DFT results

WRu3 (I4/mmm) was studied in SCAN+rVV10, where its computed E_g equals 0.00 eV. ordered In0.5Ga0.125Al0.375As (I-4m2, tetragonal) was studied in TASK, where its computed E_g equals 1.48 eV. Within HSE12s, CsNa2Bi (Pmmn) (-1.5% uniaxial strain along [010]) is found to have a computed E_g of 0.40 eV. Within PBEsol+D4+SOC, B4PAsSb2 (Pmm2) (remark: doubtful: the gap is so narrow that the bands may be crossed or inverted) is found to have a computed E_g of 0.03 eV.